Calculated properties

Compound & Case & Method & Remark & Core-level C 1s binding energy (from the vacuum level of the adsorbate-free surface, calibrated to one measured line) [eV] \\
\hline
bare MgO(100) surface & C atom (in C4F5; bonded to 2 C and F; C-C 1.37 to 1.40 Å, C-F 1.42 Å) of reacted hexafluorobutadiene (split into C4F5 (on Mg and O) and F (on Mg)), adsorbed at a surface density of 0.71 × 10¹⁴ per cm² & r2SCAN ΔSCF on r2SCAN+rVV10 geometries & its lab check passed, but had no case like this; other products may be lower & 290.93 \\